| compound | symmetry | system | functional | remark | result |
|---|---|---|---|---|---|
| La2NiGa10 | I4/mmm | r2SCAN-relaxed structure | GGA-PBEsol | - | specific Sharvin conductance, (001) plane 0.163 ×10¹⁵ S/m²; specific Sharvin conductance, (100) plane 0.320 ×10¹⁵ S/m²; specific Sharvin conductance, (110) plane 0.307 ×10¹⁵ S/m²; specific Sharvin conductance, (101) plane 0.318 ×10¹⁵ S/m²; specific Sharvin conductance, (111) plane 0.306 ×10¹⁵ S/m² |
| amorphous HfO2 film surface with an areal OH density of 6.7/nm² | - | reaction [C4H4N]* + HfCl4 → Cl* + [C4H4N]HfCl3 at a full inhibitor layer of pyrrole (bound by pyrrole + OH* → C4H4N* + H2O; 3.3 per nm²), in-plane cell area 1.19 nm², pressure of the gas 10 Pa | transition-state theory on optB88-vdW//r2SCAN+rVV10 | not checked against measurements; in the adsorbed product the ligand only bridges to the surface; one patch of a glass that a learned potential made; other bonds change too; with estimated vibrations | Arrhenius activation energy for desorption of the gaseous product at 250 °C 0.96 eV; log10 of the first-order rate constant for desorption of the gaseous product in s⁻¹ at 250 °C 10.0 |